{"compound": "α-quartz SiO2(0001) with 9.7 geminal silanols per nm², after 6.3 exchanges per nm² of OH for Cl", "system": "one impact of a neutral 50 eV Ar atom, incident along the normal, on a line that passes 1.52 Å from Cl 0.7 Å above the top and 1.33 Å from O 2.2 Å below the top, slab at 0 K, depths below the host's highest atom, negative above it", "method": "r2SCAN molecular dynamics", "remark": "one trajectory, not a mean", "r(projectile–nearest atom) at t = 441.3 fs [Å]": 2.42}
{"compound": "clean (100) surface of silicon with buckled dimers in a p(2×2) arrangement", "system": "one impact of a neutral 25 eV Ne atom, perpendicular impact on a slab at 0 K, lateral offsets of 1.79 Å from an uppermost Si and 0.84 Å from Si lying 1.4 Å below the top, depth positive below the highest host atom", "method": "r2SCAN molecular dynamics", "remark": "one trajectory, not a mean", "r(projectile–nearest atom) at t = 25.1 fs [Å]": 1.40, "r(projectile–nearest atom) at t = 28.5 fs [Å]": 1.56, "r(projectile–nearest atom) at t = 50.1 fs [Å]": 1.80, "r(projectile–nearest atom) at t = 87 fs [Å]": 2.04, "r(projectile–nearest atom) at t = 128.5 fs [Å]": 2.44, "r(projectile–nearest atom) at t = 167.9 fs [Å]": 3.36}